r2SCAN+rVV10 gives a 2D slab of 6R-PbI₂ (1 layer) a heat of formation of -0.95 eV atom⁻¹.
r²SCAN gives PtCu5 [P-3m1] (remark: doubtful: it includes the strain energy of another functional's geometry) a heat of formation of -0.03 eV atom⁻¹.
PBE predicts that Mg₂CdO₃ [Immm] (remark: doubtful: it includes the strain energy of another functional's geometry) has a heat of formation of -2.04 eV atom⁻¹.
TPSS predicts that CaMg₃O₄ [Pm3̄m] (remark: doubtful: it includes the strain energy of another functional's geometry) has a heat of formation of -2.73 eV atom⁻¹.
PBE+D3(BJ) predicts that GaInO₃ [R3c] (remark: doubtful: it includes the strain energy of another functional's geometry) has a heat of formation of -1.69 eV atom⁻¹.
PBEsol gives Al₄N₃P [P3m1] a heat of formation of -1.01 eV atom⁻¹.
In the lab, Rb2WCl6 (Fm-3m) shows a formation enthalpy of -1429 kJ/mol, or -1.646 eV/atom (single crystal, 298 K). PBEsol predicts that vacancy-ordered double perovskite Rb₂WCl₆ [Fm3̄m] has a heat of formation of -1.39 eV atom⁻¹.
PBE predicts that ScHf₃N [Cmcm] has a heat of formation of -0.77 eV atom⁻¹.
vdW-DF-cx predicts that Ti₂VCN₂ [P3̄m1] (remark: doubtful: it includes the strain energy of another functional's geometry) has a heat of formation of -1.57 eV atom⁻¹.
PBEsol gives SrZrO₂ [R3m] a heat of formation of -2.50 eV atom⁻¹.
Experimentally, MgGeO3 (phase not stated) has a formation enthalpy of -1208.3 kJ/mol, or -2.5046 eV/atom (298 K). PBEsol gives MgGeO₃ [R32] (remark: doubtful: it includes the strain energy of another functional's geometry) a heat of formation of -2.17 eV atom⁻¹.
SevenNet-0+D3(BJ) (machine-learned potential) predicts that Al2BP3 [Pm] has a heat of formation of -0.34 eV atom⁻¹.